- antifluorite lithium selenide [Fm-3m, #225]: r2SCAN+rVV10 shear modulus 29 GPa, Young's modulus 68 GPa
- rhombohedral Mg3In2Se6 [R-3m, #166]: r2SCAN+rVV10 shear modulus 20 GPa, Young's modulus 51 GPa
- orthorhombic dihafnium nitride [Pnnm, #58], nonmagnetic calculation: r2SCAN+rVV10 shear modulus 122 GPa, Young's modulus 305 GPa
- TiAs2 [Pnnm]: r²SCAN shear modulus 75 GPa, Young's modulus 185 GPa
- hexagonal Sc3GeN2 [P63/mmc, #194]: r²SCAN shear modulus 109 GPa, Young's modulus 263 GPa
- orthorhombic Ge2Te2S [Fdd2, #43]: r2SCAN+rVV10 shear modulus 10 GPa, Young's modulus 25 GPa
- Ca16Cr15TeO48 [P-1]: r2SCAN+U shear modulus 96 GPa, Young's modulus 247 GPa
- B4C [Cm]: r2SCAN+rVV10 shear modulus 212 GPa, Young's modulus 494 GPa [expt.: B4C (R-3m): shear modulus = 185 GPa (ceramic, density 2.50 g/cm3, ultrasonic velocity), Young's modulus = 448 GPa (ceramic, hot pressed)]
- VMn2Al5 [I4/mmm]: r²SCAN shear modulus 95 GPa, Young's modulus 221 GPa
- tetragonal Sr4PdCd3 [P4/mmm, #123]: r2SCAN+rVV10 shear modulus 15 GPa, Young's modulus 40 GPa
- orthorhombic Ba4MgAg3 [Pmm2, #25]: GGA-PBEsol shear modulus 10 GPa, Young's modulus 26 GPa
- tetragonal BaAgIn2Sn [I4mm, #107]: r²SCAN shear modulus 23 GPa, Young's modulus 60 GPa
- monoclinic Sr2(PO4)I [P21/c, #14]: r²SCAN shear modulus 18 GPa, Young's modulus 46 GPa
- tetragonal LaCo2As2 [I4/mmm, #139]: r²SCAN shear modulus 57 GPa, Young's modulus 144 GPa
- trigonal Sr2SF2 [P-3m1, #164]: r²SCAN shear modulus 35 GPa, Young's modulus 87 GPa
- Y3Te2 [Pnma]: r2SCAN+rVV10 shear modulus 40 GPa, Young's modulus 100 GPa
- La2NiPt [Amm2]: r²SCAN shear modulus 19 GPa, Young's modulus 52 GPa
- triclinic Ga7Ti8SbF48 [P-1, #2]: r2SCAN+U shear modulus 30 GPa, Young's modulus 67 GPa
- monoclinic Hf2TiC2 [C2/m, #12]: r2SCAN+rVV10 shear modulus 135 GPa, Young's modulus 327 GPa
- monoclinic Gd24Ga7BO48 [Cm, #8]: r²SCAN shear modulus 61 GPa, Young's modulus 160 GPa
- orthorhombic ScOsB2 [Pnma, #62]: r2SCAN+rVV10 shear modulus 142 GPa, Young's modulus 357 GPa
- foordite (tin niobate): r2SCAN+rVV10 shear modulus 61 GPa, Young's modulus 156 GPa
- Sn5Te7 [C2/m]: r2SCAN+rVV10 shear modulus 13 GPa, Young's modulus 35 GPa
- monoclinic FeTaTe3 [P21/m, #11]: r2SCAN+rVV10 shear modulus 22 GPa, Young's modulus 52 GPa